Simulation summary

[rev-vdW-DF2] Cu2WS4, sheet: VBM depth below vacuum = 5.81 eV
[HSE] PtS₂, 2D form: VBM depth below vacuum = 7.06 eV
[PBE0@PBE] GaS, 2D form: VBM depth below vacuum = 7.14 eV
[DFT-LDA] Pt₃SSe₅, 2D form (remark: doubtful): VBM depth below vacuum = 5.87 eV
[GGA-PBE] GeSb₂Te₄, 2D form: VBM depth below vacuum = 4.97 eV
[GGA-PBE] GeSnSe₄, 2D form, using the HfSnSe₄ cell parameters: VBM depth below vacuum = 5.63 eV
[r²SCAN+rVV10] GeBi₂SeTe₃, 2D form (remark: doubtful): VBM depth below vacuum = 4.89 eV
[HSE06@PBE] SnGeBi₄Te₈, 2D form (remark: doubtful): VBM depth below vacuum = 5.31 eV
[DFT-LDA] SnGeSb₄Te₈, 2D form, strained +4% along both in-plane axes: VBM depth below vacuum = 5.17 eV
[DFT-LDA] MgI₂, 2D form: VBM depth below vacuum = 6.47 eV
[HSE] MoCrO₆, 2D form, strained -1% along both in-plane axes (remark: doubtful): VBM depth below vacuum = 9.71 eV
[MS2] As₂Se₃, 2D form: VBM depth below vacuum = 5.55 eV